Calculated properties

Task: estimate the DFT (r2SCAN) result for Hf2Mo2C3 (#12).
Answer: formation energy -0.63 eV atom⁻¹

Q: What does DFT (r2SCAN) give for NiGe (#194)?
A: The formation energy is -0.24 eV atom⁻¹.

Task: estimate the HSE06+D3 result for B6O7N5H11 (#4).
Answer: formation energy -1.29 eV atom⁻¹

Q: What does DFT (r2SCAN) give for SrPbLa2Ni2Ru2O12 (#1)?
A: The formation energy is -2.10 eV atom⁻¹.

Task: estimate the DFT (PBEsol) result for Ta2Cr4Si5 (#72).
Answer: formation energy -0.52 eV atom⁻¹

Q: What does DFT (r2SCAN) give for La3InPo6 (#36)?
A: The formation energy is -1.22 eV atom⁻¹.

Q: What does hybrid DFT (HSE06) give for Y2O3 (R-3c)?
A: The formation energy is -3.67 eV atom⁻¹.
Experiment gives Y2O3 (Ia-3) a formation enthalpy of -1905.3 kJ/mol (298 K).

Task: estimate the DFT (r2SCAN) result for ordered Sr4BeGe0.5Si2.5B2O14 (#3).
Answer: formation energy -3.04 eV atom⁻¹

Task: estimate the DFT (r2SCAN) result for NaGaSn2 (#33).
Answer: formation energy -0.16 eV atom⁻¹

Q: What does hybrid DFT (HSE06) give for sillenite-type Bi12TiO20?
A: The formation energy is -1.31 eV atom⁻¹.

Task: estimate the r2SCAN+rVV10 result for BaCu2GeTe4 (#152).
Answer: formation energy -0.58 eV atom⁻¹

Task: estimate the DFT (r2SCAN) result for ScIrGa (#63).
Answer: formation energy -0.88 eV atom⁻¹

Q: What does DFT (r2SCAN) give for TiGaSi (#63)?
A: The formation energy is -0.51 eV atom⁻¹.

Q: What does DFT (r2SCAN) give for FeCoB (#127)?
A: The formation energy is -0.21 eV atom⁻¹.

Task: estimate the r2SCAN+U result for Hg3WO4 (C2/c).
Answer: formation energy -1.25 eV atom⁻¹

Task: estimate the DFT (r2SCAN) result for ordered GaTa0.5Nb1.5O6 (#12).
Answer: formation energy -2.66 eV atom⁻¹

Task: estimate the DFT (r2SCAN) result for Li19Cu2Zn3Si8 (#187).
Answer: formation energy -0.24 eV atom⁻¹

Task: estimate the DFT (r2SCAN) result for Li2Zn3O4 (I-43m).
Answer: formation energy -1.74 eV atom⁻¹

Task: estimate the r2SCAN+rVV10 result for NaBi2 (#191).
Answer: formation energy -0.18 eV atom⁻¹

Q: What does r2SCAN+U give for AlCr3RhO12 (#148)?
A: The formation energy is -1.79 eV atom⁻¹.

Q: What does r2SCANh give for ordered Ge0.9Si0.1 (#82)?
A: The formation energy is 0.00 eV atom⁻¹.

Task: estimate the r2SCAN+rVV10 result for As2S3 (C2).
Answer: formation energy -0.16 eV atom⁻¹
As measured, As2S3 (phase not stated) has a formation enthalpy of -20 kcal/mol (298 K).

Q: What does vdW-DF-cx give for ScSbO3 (R-3)?
A: The formation energy is -2.48 eV atom⁻¹.

Task: estimate the DFT (r2SCAN) result for MoB2 (#141).
Answer: formation energy -0.28 eV atom⁻¹
In the lab, MoB2 (hexagonal, P6/mmm) shows a formation enthalpy of -96.3 kJ/mol (298 K).